First-principles data

compound, symmetry, case, method, remark, result
Bi₂Ba₂O₇, "Imma, No. 74", O self-interstitial (Oᵢ), r2SCAN with HSE06 band edges, -, (2+/+) level relative to the valence band maximum 0.17 eV; (2+/+) level's depth below the conduction band minimum 1.26 eV; (+/0) level relative to the valence band maximum 0.93 eV; (+/0) level's depth below the conduction band minimum 0.50 eV
Sr₃P₆O₆N₈, "P-3, No. 147", F-on-O substitution (F_O), r2SCAN with HSE06 band edges, further charges may be stable, (+/−) level relative to the valence band maximum 3.04 eV; (+/−) level's depth below the conduction band minimum 2.97 eV